Simulation summary

the antipolar Pbca phase of ZrO$_{2}$ with Yb substituted on 18.8% of the cation sites and 4.69% of the O sites vacant for charge compensation (fully relaxed Zr$_{26}$Yb$_{6}$O$_{61}$ supercell, one special quasi-random structure) was studied in DFT (LDA) (remark: not checked against measurements; the polar phase is strongly distorted; a more distorted form of the stress-free antipolar phase is lower), where its energy relative to the polar orthorhombic Pca2_1 phase equals 0.3 meV per formula unit.
the aqueous [WO$_{3}$(O$_{2}$)]²⁻ ion (roughly trigonal bipyramidal, singlet, ligand bound by 2 O; ligand, in any protonation state: peroxide) was studied in B3LYP-D4/C-PCM with 12 explicit outer waters, where its mean length of the bonds between W and ligand O equals 2.005 Å, its average tungsten–oxo bond length equals 1.785 Å, its H-bond count with outer waters (solute as donor) equals 0.00 and its number of H-bonds accepted from outer-shell waters equals 9.
Within ωB97M-V/C-PCM//B3LYP-D4, the aqueous cleavage of the Si-H bond of SiH(SiH3)2-H (a cluster model of silicon) by two HF (extra explicit H2O: 3, etchant: 1 mol/L, preassociated, mechanism: associative) (remark: this method missed its lab check; in ωB97M-V/SMD it lies below a neighboring minimum, so is no barrier from that side) is found to have a ΔG‡ of TS2 (Si–H scission with H transfer, 25 °C) measured from the separated reactants of 100.7 kJ/mol.
Within scalar-relativistic Hartree-Fock, a single gas-phase pair of neutral Al and Sn atoms (lowest-energy spin-unrestricted solution found) (remark: unlike r2SCAN's) is found to have a 2M_S at R = 0.3 Å of 1 and a 2M_S at R = 2 Å of 3.